Simulation summary

Compound, Symmetry, Functional, Result
Cu2CdGeTe3Se, "Cm, monoclinic", r2SCAN+rVV10, hole mass (normal to the bc plane) 0.18 m_e; hole mass (along c) 1.0 m_e; hole mass (along b) 1.1 m_e
rubidium praseodymium actinium telluride (Rb3Pr2AcTe6), "C2/m, monoclinic", r2SCAN+rVV10, hole mass (along a) 0.49 m_e; hole mass (along b) 0.49 m_e; hole mass (normal to the ab plane) 2.3 m_e
C4H12N12Na2O6, "C2/m, monoclinic", r2SCAN+rVV10, hole mass (along b) 14 m_e; hole mass (at 20° from a) 27 m_e
K3GeO3(NH2), "P-1, triclinic", DFT-r2SCAN, hole mass (at 19° from [101]) 23 m_e; hole mass (at 20° from [110]) 29 m_e
BP, R-3m, DFT-r2SCAN, hole mass (in the ab plane) 0.93 m_e; hole mass (along c) 0.12 m_e
cobalt iridium oxide (Co2IrO6), "P42/mnm, tetragonal", r2SCAN+U, hole mass (in the ab plane) 1.7 m_e
potassium lanthanum zirconium selenide (K3La3ZrSe8), "R-3m, rhombohedral", r2SCAN+rVV10, hole mass (in the ab plane) 0.79 m_e; hole mass (along c) 5.9 m_e
HgCr(SeO4)2, "C2/m, monoclinic", DFT-r2SCAN, hole mass (at 2° from c) 1.2 m_e; hole mass (at 2° from the normal to the bc plane) 3.6 m_e; hole mass (along b) 7.6 m_e
LaGaTe2, P21/m, r2SCAN+rVV10, hole mass (along b) 0.17 m_e; hole mass (at 4° from the normal to the ab plane) 0.48 m_e; hole mass (at 4° from a) 0.83 m_e
lead nickel palladium oxide (PbNiPdO4), "Imma, orthorhombic", r2SCAN+U, hole mass (along b) 0.40 m_e; hole mass (along c) 1.1 m_e; hole mass (along a) 1.8 m_e
potassium calcium indium chloride (KCaInCl6), "P-31c, trigonal", r2SCAN+rVV10, hole mass (in the ab plane) 25 m_e; hole mass (along c) 6.1 m_e
C6H8AgIN2, "P-1, triclinic", r2SCAN+rVV10, hole mass (along a) 0.53 m_e
Al2P4S13, "P-1, triclinic", r2SCAN+rVV10, hole mass (at 8° from [101]) 1.3 m_e; hole mass (at 7° from the normal to the ac plane) 3.9 m_e; hole mass (at 12° from [10−1]) 17 m_e
Cs3AuS2, R-3c, r2SCAN+rVV10, hole mass (in the ab plane) 2.6 m_e; hole mass (along c) 2.6 m_e
SrAuF4, I4/mcm, DFT-r2SCAN, hole mass (in the ab plane) 30 m_e
cesium rubidium copper oxide (CsRb2CuO2), "I4/mmm, tetragonal", r2SCAN+rVV10, hole mass (in the ab plane) 8.1 m_e; hole mass (along c) 3.0 m_e
thallium gallium chromium chloride (Tl2GaCrCl6), "P-1, triclinic", r2SCAN+U+rVV10, hole mass (at 11° from a) 0.37 m_e; hole mass (at 17° from the normal to the ac plane) 0.43 m_e; hole mass (at 7° from the normal to the ab plane) 0.52 m_e
Ba-Ca-Sn compound Ba3Ca4Sn4, "Immm, orthorhombic", DFT-r2SCAN, hole mass (along a) 0.39 m_e; hole mass (along b) 0.96 m_e
C7H9Cl4Hg2NO, P-1, r2SCAN+rVV10, hole mass (at 17° from a) 7.1 m_e; hole mass (at 11° from [11−1]) 13 m_e; hole mass (at 13° from [011]) 24 m_e
strontium copper sulfide (SrCu2S2), "I4/mmm, tetragonal", DFT-r2SCAN, hole mass (in the ab plane) 3.2 m_e; hole mass (along c) 1.5 m_e
Pb3O2(TeO3), Cmc21, r2SCAN+rVV10, hole mass (along b) 1.8 m_e; hole mass (along a) 3.7 m_e; hole mass (along c) 7.7 m_e
HgSnCl2, R-3m, r2SCAN+rVV10, hole mass (in the ab plane) 0.61 m_e; hole mass (along c) 0.82 m_e
rubidium silver cadmium telluride (RbAgCdTe2), "I-4m2, tetragonal", r2SCAN+rVV10, hole mass (in the ab plane) 0.77 m_e; hole mass (along c) 3.1 m_e
C14H18Cl3NO2S, "P21, monoclinic", r2SCAN+rVV10, hole mass (along b) 3.0 m_e
PbFe2(SeO3)4, "P1, triclinic", r2SCAN+U, hole mass (at 20° from the normal to the ab plane) 1.7 m_e; hole mass (at 23° from [1−10]) 3.5 m_e; hole mass (at 6° from [110]) 8.3 m_e
Rb3VO2S2, "Fmm2, orthorhombic", r2SCAN+rVV10, hole mass (along b) 0.92 m_e; hole mass (along c) 1.6 m_e; hole mass (along a) 23 m_e
Ag2NiPdF6, P-1, r2SCAN+U, hole mass (at 14° from [10−1]) 2.3 m_e; hole mass (at 26° from the normal to the bc plane) 13 m_e; hole mass (at 9° from b) 28 m_e
barium palladium selenide (Ba6PdSe5), "C2/m, monoclinic", r2SCAN+rVV10, hole mass (at 8° from [10−1]) 1.1 m_e; hole mass (along b) 5.3 m_e; hole mass (at 8° from [101]) 6.0 m_e
barium nickel sulfide (BaNi2S3), "P41212, tetragonal", DFT-r2SCAN, hole mass (in the ab plane) 1.8 m_e; hole mass (along c) 4.3 m_e
LiSrB9O15, "R3c, rhombohedral", DFT-r2SCAN, hole mass (in the ab plane) 19 m_e; hole mass (along c) 11 m_e
C16H14O6Zn, P21, r2SCAN+rVV10, hole mass (along a) 7.1 m_e; hole mass (along b) 20 m_e
Cs3Rb2NaCl6, C2/m, r2SCAN+rVV10, hole mass (at 7° from [101]) 5.2 m_e; hole mass (at 8° from [10−1]) 7.2 m_e; hole mass (along b) 8.1 m_e